Simulation summary

Crystal & System & Method & Remark & Result \\
\hline
wet-etch step in which aqueous HF and H$_3$O⁺ together break the Si-O bond of SiH$_3$-OSiH$_3$ (a cluster representing HSQ) & associative reaction path, 1 M etchant as a preformed complex, 3 added explicit waters & PBE0-D3(BJ)/SMD//B3LYP-D4 & this method missed its lab check & Gibbs energy of activation at 25 °C taken as the largest increase from the reactants or any preceding minimum 55.3 kJ mol⁻¹; lg(k/s⁻¹) per bond from Eyring theory at 25 °C and c(preassociated etchant) = 1 mol/L 3.1 \\
the aqueous cleavage of the Si-H bond of Si-H on the dimer of a nine-atom cage cut from Si(100) and capped with H (a cluster model of silicon) by OH⁻ & 3 further explicit waters, etchant at 1 mol/L, associative path & r2SCAN-D4/SMD//B3LYP-D4 & this method missed its lab check & Gibbs energy of activation at 25 °C taken as the largest increase from the reactants or any preceding minimum 66.1 kJ mol⁻¹; log10 of the Eyring rate constant per bond (s⁻¹) at 25 °C and 1 M etchant 1.2 \\
attack of aqueous F⁻, accompanied by NH$_4$⁺, on SiO$_2$ (modeled by the Si(OSiH$_3$)$_2$(OH)-OSiH$_3$ cluster) with rupture of the Si–O bond & associative reaction path, 1 M etchant as a preformed complex, 3 added explicit waters & ωB97M-V/C-PCM//B3LYP-D4 & this method missed its lab check & Gibbs energy of activation at 25 °C taken as the largest increase from the reactants or any preceding minimum 69.4 kJ mol⁻¹; lg(k/s⁻¹) per bond from Eyring theory at 25 °C and c(preassociated etchant) = 1 mol/L 0.6 \\
the aqueous cleavage of the B-O bond of [BF2(OH)-OH]⁻ by HF & 3 further explicit waters, etchant at 1 mol/L, an alternative to the lowest path found, direct path with no adduct & ωB97M-V/SMD//B3LYP-D4 & this method missed its lab check & Gibbs energy of activation at 25 °C taken as the largest increase from the reactants or any preceding minimum 69.3 kJ mol⁻¹ \\
the aqueous oxidation of the Ge-Ge bond of GeH(SiH3)2-GeH3 (a cluster model of SiGe) by H2O2 & 3 further explicit waters, etchant at 1 mol/L, one-step oxidation & r2SCAN-D4/SMD//B3LYP-D4 & this method missed its lab check; B3LYP-D4 and ωB97M-V disagree, so the saddle may be misplaced; ωB97M-V's barriers for Ge and SiGe are far above those from measured etch rates & Gibbs energy of activation at 25 °C taken as the largest increase from the reactants or any preceding minimum 115.7 kJ mol⁻¹; log10 of the Eyring rate constant per bond (s⁻¹) at 25 °C and 1 M etchant -7.5 \\
H$_2$F$_3$⁻-mediated Ge–Si bond scission in the SiGe model cluster Ge(SiH$_3$)(OH)$_2$-SiH$_3$ in water & 3 additional explicit water molecules, 1 M etchant, direct pathway without adduct formation & ωB97M-V/C-PCM//B3LYP-D4 & this method missed its lab check; ωB97M-V's barriers for Ge and SiGe are far above those from measured etch rates & Gibbs energy of activation at 25 °C taken as the largest increase from the reactants or any preceding minimum 142.5 kJ mol⁻¹; log10 of the Eyring rate constant per bond (s⁻¹) at 25 °C and 1 M etchant -12.2 \\
HF-mediated Ge–Si bond scission in the SiGe model cluster GeH(SiH$_3$)(OH)-SiH$_3$ in water & explicit solvation by 3 further H2O, 1 mol dm⁻³ etchant, by an associative mechanism & PBE0-D3(BJ)/SMD//B3LYP-D4 & this method missed its lab check; ωB97M-V's barriers for Ge and SiGe are far above those from measured etch rates & Gibbs energy of activation at 25 °C taken as the largest increase from the reactants or any preceding minimum 154.8 kJ mol⁻¹; log10 of the Eyring rate constant per bond (s⁻¹) at 25 °C and 1 M etchant -14.3 \\
aqueous oxidation of the Si-As bond of SiH2(OH)-AsH2 (a cluster model of arsenic-doped silicon) by H2O2 & with 3 extra water molecules treated explicitly, 1 mol L⁻¹ etchant, oxidation via a multistep mechanism & PBE0-D3(BJ)/SMD//B3LYP-D4 & this method missed its lab check & Gibbs energy of activation at 25 °C taken as the largest increase from the reactants or any preceding minimum 84.1 kJ mol⁻¹; log10 of the Eyring rate constant per bond (s⁻¹) at 25 °C and 1 M etchant -1.9 \\